Computed values

| crystal | space group | system | theory | remark | result |
|---|---|---|---|---|---|
| lithium sodium carbonate (NaLiCO3) | P-62m | N-on-O substitution (N_{O}) (5-fold site), substitution level 1/18 | r²SCAN+D4 | - | computed E_LUMO − E_HOMO 2.120 eV |
| InAl5Sb6 | P3m1 | Pb-on-In substitution (Pb_{In}), substitution level 1/4 | B3PW91 | - | computed E_LUMO − E_HOMO 0.000 eV |
| GaAl5P5As | P3m1 | Ge-on-Al substitution (Ge_{Al}) (site 4 of 5), substitution level 1/20 | GGA-PBEsol | - | computed E_LUMO − E_HOMO 0.000 eV |
| magnesium orthogermanate (Mg2GeO4) | Imma | Bi-on-Ge substitution (Bi_{Ge}), 25% Bi doping | LDA | - | computed E_LUMO − E_HOMO 0.000 eV |
| PtAgO2 | P2/m | Hg substituting for Ag (site 2 of 2), 1 in 6 | optB88-vdW | - | computed E_LUMO − E_HOMO 0.000 eV |
| AgNi2AsO6 | R3 | Pb substituting for Ag, 1 in 4 | GGA-PBEsol | doubtful: the moment doesn't fit the electron count, so bands are partly filled on this k-mesh | computed E_LUMO − E_HOMO 0.000 eV |
| In3As2Sb | Cmc2_1 | - | LDA | - | computed E_LUMO − E_HOMO 0.000 eV |
| InGa5P6 | P-4m2 | neutral antisite Ga on the P sublattice (Ga_{P}) (site 2 of 3), 24-atom supercell | HSE | - | computed E_LUMO − E_HOMO 0.000 eV |
| yttrium fluoroselenide (YSeF) | P-6m2 | As-on-Se substitution (As_{Se}), 5.56% As doping | rMS-RPBEl | - | computed E_LUMO − E_HOMO 0.000 eV |
| In2Al4P3Sb3 | P3m1 | Si-on-Al substitution (Si_{Al}) (site 2 of 4), 25% Si doping | LDA | - | computed E_LUMO − E_HOMO 0.000 eV |
| Cs2VF4 | I4/mmm | O-on-F substitution (O_{F}) (next to 1 V), substitution level 1/20 | HSE | not the ground state | computed E_LUMO − E_HOMO 2.514 eV; M_tot per cell 14 μB; maximum local spin moment 2.706 μB |
| TaNbAsP | Pc | vanadium-on-Ta substitution (site 1 of 2), substitution level 1/8 | GGA-PBEsol | - | computed E_LUMO − E_HOMO 0.000 eV |
| In3Al3As2Sb4 | Cm | neutral Al vacancy (next to 2 As and 2 Sb), 36-atom cell | PBEsol+D3(BJ) | - | computed E_LUMO − E_HOMO 0.000 eV |
| Rb3WO3F3 | R3 | P-on-O substitution (P_{O}), substitution level 1/9 | HSE | - | computed E_LUMO − E_HOMO 1.499 eV; M_tot per cell 1 μB; maximum local spin moment 0.481 μB |
| silver metavanadate (AgVO3) | P1 | Zn-on-Ag substitution (Zn_{Ag}) (site 2 of 4), substitution level 1/8 | HSE | - | computed E_LUMO − E_HOMO 1.889 eV; M_tot per cell 1 μB; maximum local spin moment 0.957 μB |
| monoclinic zinc tungstate | - | Lu-on-W substitution (Lu_{W}), substitution level 1/4 | DD-r²SCANH | doubtful: the k-mesh, or the interpolation on it, may be too coarse | computed E_LUMO − E_HOMO 0.765 eV |